First-principles data

We ran r2SCAN on an O atom (bonded to 1 In and 2 Ga; 3.47 Å from the defect) at interstitial H (charge -1; as H on metal; nearest metals Ga at 1.7 Å, Ga at 1.8 Å, Ga at 2.3 Å, Ga at 2.8 Å and In at 3.3 Å) in amorphous In-Ga-O with In:Ga = 1:5 (remark: such values missed their lab check; a learned potential made the glass; usually not the lowest form at this charge; the sign means little, as η is near 1) and found that its ¹⁷O C_Q is 4.52 MHz and its quadrupolar asymmetry parameter ηQ is 0.98.
When an O atom (bonded to 2 In and 1 Ga; 3.11 Å from the defect) at an O vacancy (charge +2; the missing O was bonded to 2 In and 1 Zn; nearest metals In at 2.2 Å, Ga at 2.4 Å, Zn at 2.7 Å, Ga at 3.0 Å and In at 3.0 Å) in glassy InGaZnO₄ is calculated with HSE06 on r2SCAN geometries (remark: such values missed their lab check; a learned potential made the glass), the ¹⁷O C_Q is 6.09 MHz.
When an O atom (bonded to 1 In, 1 Ga and 1 Zn at 1.79 to 2.08 Å) in In-Ga-Zn oxide (amorphous, 2:1:1 metal atomic ratio) (defect-free, quenched sample 5) is calculated with LAK on r2SCAN geometries (remark: such values missed their lab check; a learned potential made the glass), the ¹⁷O C_Q is 4.07 MHz.
We ran LAK on r2SCAN geometries on an O atom (bonded to 2 Ga and 1 Zn; 2.79 Å from the defect) at an O vacancy holding two H (charge +2; as one H on metal and a hydroxyl; the missing O was bonded to 2 Ga and 1 Zn; nearest metals Ga at 1.9 Å, Ga at 2.0 Å, Zn at 2.9 Å, Ga at 3.3 Å and Ga at 3.3 Å) in amorphous In-Ga-Zn oxide (In:Ga:Zn = 1:3:2) (remark: such values missed their lab check; a learned potential made the glass) and found that its ¹⁷O C_Q is 4.66 MHz.